[DFT-r2SCAN] am-InGaZnO4, Zn atom (bonded to 4 O; 2.58 Å from the defect) at interstitial H (charge +1; as a hydroxyl; nearest metals Zn at 2.3 Å, Zn at 2.3 Å, Zn at 2.6 Å, Zn at 2.6 Å and In at 2.8 Å) (remark: such values missed their lab check; a learned potential made the glass): quadrupole coupling C_Q of ⁶⁷Zn = 13.0 MHz, field-gradient asymmetry η = 0.73